Computed values

Crystal, Case, Method, Remark, Initial-state Ga 1s binding-energy shift (relative to its element's mean in the defect-free film) [eV], Initial-state Ga 1s binding-energy shift (relative to the same atom without the defect) [eV]
amorphous Ga-Zn mixed oxide with a molar Ga-to-Zn ratio of 1:2, "Ga atom (bonded to 4 O; 3.89 Å from the defect) at an O vacancy holding one H (charge -1; as H on metal; the missing O was bonded to 1 Ga and 3 Zn; nearest metals Zn at 1.3 Å, Ga at 1.7 Å, Zn at 2.0 Å, Zn at 2.1 Å and Zn at 3.2 Å)", r2SCAN, "not checked against measurements; a learned potential made the glass; it may ionize in a larger cell; metals trap two of the electrons, and in HSE06 such forms are almost never as stable as charge +1; without the cell's charged background, about 0.2 eV higher per unit of positive charge; with the core hole its sign may differ", -0.01, 0.03
amorphous In-Ga mixed oxide with a molar In-to-Ga ratio of 1:2, "Ga atom (with a share of the trapped electrons; neighbours O at 1.87, 1.99, 2.02 and 2.02 Å; nearest metal In at 2.96 Å; 1.79 Å from the defect) at an O vacancy (charge 0; the missing O was bonded to 3 In and 1 Ga; nearest metals Ga at 1.8 Å, In at 2.0 Å, In at 2.0 Å, In at 2.8 Å and In at 3.6 Å)", r2SCAN, not checked against measurements; a learned potential made the glass; with the core hole its sign may differ, 0.63, 0.32
amorphous Ga-Zn oxide (Ga:Zn = 1:1), "Ga atom (bonded to 5 O; 2.66 Å from the defect) at interstitial H (charge -1; as a hydroxyl; nearest metals Zn at 2.4 Å, Zn at 2.5 Å, Ga at 2.6 Å, Ga at 2.7 Å and Zn at 2.7 Å)", r2SCAN, "not checked against measurements; a learned potential made the glass; metals trap two of the electrons; includes a lasting rearrangement of the glass; without the cell's charged background, about 0.2 eV higher per unit of positive charge; with the core hole its sign may differ", -0.33, 0.14
amorphous oxide with a metal composition of In:Ga:Zn = 5:1:6, "Ga atom (bonded to 4 O; 2.62 Å from the defect) at interstitial H (charge -1; as a hydroxyl; nearest metals Zn at 2.5 Å, Zn at 2.6 Å, Ga at 2.6 Å, Zn at 2.7 Å and Zn at 3.0 Å)", r2SCAN, "not checked against measurements; a learned potential made the glass; it may ionize in a larger cell; metals trap two of the electrons, and in HSE06 such forms are almost never as stable as charge +1; includes a lasting rearrangement of the glass; without the cell's charged background, about 0.2 eV higher per unit of positive charge; with the core hole its sign may differ", -0.10, 0.14
amorphous In-Ga mixed oxide with a molar In-to-Ga ratio of 3:1, "Ga atom (bonded to 4 O; 3.71 Å from the defect) at an O vacancy (charge 0; the missing O was bonded to 3 In and 1 Ga; nearest metals Ga at 1.6 Å, In at 2.0 Å, In at 2.3 Å, In at 2.7 Å and Ga at 3.4 Å)", r2SCAN, not checked against measurements; a learned potential made the glass; it may ionize in a larger cell; with the core hole its sign may differ, 0.22, 0.01
amorphous oxide with a metal composition of In:Ga:Zn = 2:3:1, "Ga atom (bonded to 5 O; 2.51 Å from the defect) at an O vacancy holding two H (charge +2; as one H on metal and a hydroxyl; the missing O was bonded to 2 In and 2 Ga; nearest metals Ga at 1.9 Å, Ga at 2.4 Å, In at 2.5 Å, In at 3.0 Å and In at 3.4 Å)", r2SCAN, "not checked against measurements; a learned potential made the glass; without the cell's charged background, about 0.2 eV higher per unit of positive charge; with the core hole its sign may differ", 0.15, 0.34
amorphous In-Ga mixed oxide with a molar In-to-Ga ratio of 2:1, "Ga atom (bonded to 5 O; 3.19 Å from the defect) at interstitial H (charge -1; as a hydroxyl; nearest metals In at 2.4 Å, In at 2.5 Å, In at 2.5 Å, In at 2.9 Å and Ga at 3.2 Å)", r2SCAN, "not checked against measurements; a learned potential made the glass; it may ionize in a larger cell; metals trap two of the electrons, and in HSE06 such forms are almost never as stable as charge +1; includes a lasting rearrangement of the glass; without the cell's charged background, about 0.2 eV higher per unit of positive charge; with the core hole its sign may differ", -0.15, 0.00
amorphous oxide with a metal composition of In:Ga:Zn = 2:1:3, "Ga atom (bonded to 4 O; 2.90 Å from the defect) at interstitial H (charge +1; as a hydroxyl; nearest metals Zn at 2.4 Å, Zn at 2.5 Å, Zn at 2.6 Å, Ga at 2.9 Å and Zn at 3.2 Å)", r2SCAN, "not checked against measurements; a learned potential made the glass; includes a lasting rearrangement of the glass; without the cell's charged background, about 0.2 eV higher per unit of positive charge; with the core hole its sign may differ", -0.10, 0.10
amorphous In-Ga mixed oxide with a molar In-to-Ga ratio of 1:1, "Ga atom (bonded to 5 O; 2.64 Å from the defect) at an O vacancy (charge +2; the missing O was bonded to 2 In and 1 Ga; nearest metals In at 1.9 Å, In at 2.3 Å, Ga at 2.6 Å, Ga at 3.1 Å and In at 3.2 Å)", r2SCAN, "not checked against measurements; a learned potential made the glass; without the cell's charged background, about 0.2 eV higher per unit of positive charge; with the core hole its sign may differ", 0.21, 0.63
amorphous In-Ga mixed oxide with a molar In-to-Ga ratio of 1:5, "Ga atom (with a share of the trapped electrons; neighbours O at 1.95, 1.96, 1.97 and 2.01 Å; nearest metal Ga at 2.50 Å; 1.85 Å from the defect) at an O vacancy (charge 0; the missing O was bonded to 4 Ga; nearest metals Ga at 1.9 Å, Ga at 1.9 Å, Ga at 2.4 Å, Ga at 2.8 Å and Ga at 3.1 Å)", r2SCAN, not checked against measurements; a learned potential made the glass; includes a lasting rearrangement of the glass; with the core hole its sign may differ, -0.35, -0.26
amorphous Ga-Zn mixed oxide with a molar Ga-to-Zn ratio of 5:1, "Ga atom (bonded to 4 O; 2.03 Å from the defect) at an O vacancy (charge +2; the missing O was bonded to 3 Ga; nearest metals Ga at 2.0 Å, Ga at 2.2 Å, Ga at 2.2 Å, Ga at 3.1 Å and Ga at 3.6 Å)", r2SCAN, "not checked against measurements; a learned potential made the glass; without the cell's charged background, about 0.2 eV higher per unit of positive charge; with the core hole its sign may differ", 0.20, 0.48
amorphous Ga2O3, "Ga atom (bonded to 4 O; to 5 O without the defect; 3.94 Å from the defect) at an O vacancy with one H 3.0 Å away (charge -1; as H on metal; the missing O was bonded to 3 Ga; the metals nearest to the vacant site are Ga at 1.0 Å, Ga at 1.8 Å, Ga at 2.5 Å, Ga at 3.0 Å and Ga at 3.2 Å)", r2SCAN, "not checked against measurements; a learned potential made the glass; metals trap two of the electrons; includes a lasting rearrangement of the glass; without the cell's charged background, about 0.2 eV higher per unit of positive charge; with the core hole its sign may differ", -0.12, 0.00
amorphous In-Ga-Zn oxide (In:Ga:Zn = 3:1:2), "Ga atom (bonded to 5 O; 3.73 Å from the defect) at interstitial H (charge +1; as a hydroxyl; nearest metals Zn at 2.4 Å, In at 2.5 Å, Zn at 2.7 Å, In at 2.8 Å and Ga at 2.8 Å)", r2SCAN, "not checked against measurements; a learned potential made the glass; without the cell's charged background, about 0.2 eV higher per unit of positive charge; with the core hole its sign may differ", -0.28, 0.01
amorphous oxide with a metal composition of In:Ga:Zn = 3:1:1, "Ga atom (neighbours O at 1.91, 1.96, 1.97, 1.98 and 2.18 Å; H at 1.76 Å; nearest metal Zn at 2.91 Å; 1.76 Å from the defect) at interstitial H (charge -1; as H on metal; nearest metals Ga at 1.8 Å, In at 1.9 Å, Zn at 3.0 Å, In at 3.4 Å and In at 3.4 Å)", r2SCAN, "not checked against measurements; a learned potential made the glass; usually not the lowest form at this charge; without the cell's charged background, about 0.2 eV higher per unit of positive charge; with the core hole its sign may differ", -0.05, -0.05
amorphous In-Ga-Zn oxide (In:Ga:Zn = 1:4:1), "Ga atom (bonded to 5 O; 3.85 Å from the defect) at an O vacancy holding one H (charge +1; as H on metal; the missing O was bonded to 2 Ga; nearest metals Ga at 1.8 Å, Ga at 2.4 Å, Zn at 2.7 Å, Ga at 2.9 Å and Zn at 3.0 Å)", r2SCAN, "not checked against measurements; a learned potential made the glass; without the cell's charged background, about 0.2 eV higher per unit of positive charge; with the core hole its sign may differ", 0.08, 0.11
amorphous Ga-Zn oxide (Ga:Zn = 2:1), "Ga atom (bonded to 4 O; 3.63 Å from the defect) at an O vacancy (charge +2; the missing O was bonded to 2 Ga and 2 Zn; nearest metals Ga at 2.1 Å, Ga at 2.3 Å, Zn at 2.4 Å, Zn at 2.7 Å and Ga at 3.6 Å)", r2SCAN, "not checked against measurements; a learned potential made the glass; without the cell's charged background, about 0.2 eV higher per unit of positive charge; with the core hole its sign may differ", 0.46, 0.64
amorphous In-Ga-Zn oxide (In:Ga:Zn = 1:3:6), "Ga atom (bonded to 4 O; 3.63 Å from the defect) at interstitial H (charge -1; as a hydroxyl; nearest metals Zn at 2.4 Å, Ga at 2.4 Å, Zn at 2.5 Å, Zn at 2.6 Å and Ga at 2.6 Å)", r2SCAN, "not checked against measurements; a learned potential made the glass; metals trap two of the electrons, and in HSE06 such forms are almost never as stable as charge +1; includes a lasting rearrangement of the glass; without the cell's charged background, about 0.2 eV higher per unit of positive charge; with the core hole its sign may differ", -0.07, -0.03